Computed values

Crystal & Symmetry & Case & Theory & Remark & Lowest principal value of the elastic dipole difference, saddle point minus orientation-averaged ground state (positive = expansive) [eV] & Intermediate principal value of the saddle-point elastic dipole tensor relative to the orientation-averaged ground state (positive = expansive) [eV] & Maximum eigenvalue of the elastic dipole difference P$_{saddle}$ − ⟨P$_{gs}$⟩, with ⟨ ⟩ the average over orientations (positive = expansive) [eV] \\
\hline
cubic gallium phosphide & - & $\mathrm{N_{i}}$ migration, path: the lowest for long-range travel, charge 0 & PBEsol & not checked against measurements & -4.3 & -1.7 & 5.1 \\
beta-silicon nitride & P6$_{3}$/m, hexagonal & $\mathrm{Sn_{i}}$ migration, path: the lowest for long-range travel along one line, charge 0 & r2SCAN & not checked against measurements & -2.0 & 0.1 & 0.1 \\
3C-SiC & F-43m & Cl migration by the interstitial mechanism, path: the lowest for long-range travel, charge +1 & PBEsol & a rival form or path lies close; not checked against measurements & -10.6 & 5.4 & 10.0 \\
fcc silver & - & silicon–vacancy pair moving on the silver sublattice, path: the lowest for long-range travel & RPBE & a rival form or path lies close; the same calculation in PBEsol missed its lab check & 0.0 & 1.6 & 2.9 \\
diamond-cubic germanium & - & $\mathrm{Au_{i}}$ migration, path: the lowest for long-range travel, charge +1 & r2SCAN & an unconfirmed saddle; this method missed its lab check & -1.6 & -1.2 & -0.8 \\
bcc tungsten & - & $\mathrm{N_{i}}$ migration, path: the lowest for long-range travel & RPBE & the same calculation in PBEsol missed its lab check & -1.2 & 5.2 & 5.2 \\
MnP-type nickel monosilicide & Pnma, orthorhombic & $\mathrm{B_{i}}$ migration, path: the lowest for long-range travel along one line & RPBE & a rival form or path lies close; not checked against measurements & -4.1 & 4.6 & 12.0 \\
corundum (alumina) & - & $\mathrm{C_{i}}$ migration, path: the lowest for long-range travel, charge -2 & PBEsol & not checked against measurements & -7.7 & 7.5 & 17.0 \\